Computed values

Calculations on gallium-site zirconium in GaAs (charge 0, spin 1/2, about D2 symmetry, nucleus: As with 3 Ga at 2.44 to 2.45 Å and 1 Zr at 2.61 Å, 2.61 Å from the atom with the most spin, mean of 4 alike) with PBEsol on HSE06 geometries yield a ⁷⁵As nuclear quadrupole coupling constant of -103 MHz and a net spin within the atom's Voronoi cell of 0.023 electrons.